Mg2CdHgS2Se2 (Pmm2) | PBEsol | volume: 25.4 Å³/atom